amorphous SiO2 with 4.1 OH per nm², MoOCl4 adsorbed on a full inhibitor layer of trimethoxy(propyl)silane (bound by Si(nPr)(OMe)3 + H* → SiC5H13O2* + CH4O; 2.8 per nm²), less one molecule per cell,, 1.45 nm² cell; r2SCAN+rVV10 (remark: not checked against measurements; one patch of a glass that a learned potential made; the slab has a lower form); molecular adsorption energy (negative if bound) -1.05 eV
clean (110) surface of tungsten, tetrakis(dimethylamido)molybdenum adsorbed, surface cell area 1.13 nm²; rev-vdW-DF2//r2SCAN+rVV10 (remark: this method missed its lab check on desorption; a lower, reacted state exists; the adsorbed molecule has a nearly broken bond); molecular adsorption energy (negative if bound) -4.29 eV
amorphous Al2O3 with 7.2 OH per nm², imidazole adsorbed, 1.11 nm² cell; ωB97M-V//r2SCAN+rVV10 (remark: not checked against measurements; one patch of a glass that a learned potential made; the slab has a lower form); molecular adsorption energy (negative if bound) -1.59 eV
bare TiN(100), tricarbonyl(trimethylenemethane)ruthenium adsorbed on a full inhibitor layer of bis(dimethylamino)dimethylsilane (bound by SiMe2(NMe2)2 → SiC4H12N* + C2H6N*; 1.1 per nm²), less one molecule per cell,, 1.78 nm² cell; r2SCAN+rVV10 (remark: not checked against measurements; its electronic state is in doubt; the adsorbed precursor has a lower state, perhaps behind a barrier); molecular adsorption energy (negative if bound) -0.95 eV
clean (0001) surface of ruthenium, MoCl5 adsorbed on a full inhibitor layer of ethanol (bound by EtOH → C2H5O* + ½ H2; 5.7 per nm²), surface cell area 1.57 nm²; rev-vdW-DF2//r2SCAN+rVV10 (remark: not checked against measurements; it binds more strongly between the inhibitors; the adsorbed precursor is ionized, so this holds only at about one per cell); molecular adsorption energy (negative if bound) -1.43 eV
amorphous Si$_{3}$N$_{4}$ with 4.3×10¹⁴ cm⁻² NH$_{2}$ and 4.3×10¹⁴ cm⁻² NH, methoxo(methyl)bis(methylcyclopentadienyl)hafnium adsorbed, surface cell area 1.16 nm²; optB88-vdW//r2SCAN+rVV10 (remark: not checked against measurements; one patch of a glass that a learned potential made; the slab has a lower form); molecular adsorption energy (negative if bound) -1.24 eV
amorphous HfO2 with 6.7 OH per nm², (tert-butyl)phosphine adsorbed, 1.19 nm² cell; r2SCAN+rVV10 (remark: not checked against measurements; one patch of a glass that a learned potential made); molecular adsorption energy (negative if bound) -1.01 eV